HSE06+SOC predicts that hole-type charge carriers in AlY3O6 (space group Cmc21) has a Seebeck coefficient at 300 K (doping 1e+18 per cm³) of 652 μV/K, a Seebeck coefficient at 300 K (doping 1e+19 per cm³) of 454 μV/K, a Seebeck coefficient at 300 K (doping 1e+20 per cm³) of 258 μV/K and a Seebeck coefficient at 300 K (doping 1e+21 per cm³) of 75 μV/K.
DFT (r2SCAN) predicts that NiTiGe (space group Pnma) has a rms displacement along one axis at 298 K (Ti) of 0.068 Å, a rms displacement along one axis at 298 K (Ni) of 0.070 Å and a rms displacement along one axis at 298 K (Ge) of 0.065 Å.